Simulation summary

At the r2SCAN+rVV10 level, the band of the C-H stretch of CH3 bonded to C (the lower in wavenumber of 2 such; 2 modes per cell) at the reacting site after the step SiH3(NiPr2) → SiH3* + NiPr2* on pristine Mo(110) (A$_{cell}$ = 1.1 nm²) (remark: such values missed their lab check in r2SCAN+rVV10; the product may have lower forms) shows an intensity-weighted average harmonic wavenumber of 2921 cm^-1, a Morse-corrected vibrational frequency of 2774 cm^-1 and a harmonic frequency with H replaced by D of 2117 cm^-1.
At the rev-vdW-DF2 level, Ru(C$_{6}$H$_{6}$)(chd)* → Ru(cyclo[CCHCHCHCHCH])(chd)* + H* on Ru(0001) with 1.3 C$_{6}$H$_{6}$/nm² preadsorbed (1.59 nm² cell, chd: 1,3-cyclohexadiene) (remark: this method missed its lab check on clean surfaces' barriers; an adsorbate's ring lies on the surface, and has nearly left its metal; the barrier may be too high, as the path starts above the reactants' lowest state) shows an activation barrier for the back reaction starting from separately adsorbed products of 3.07 eV.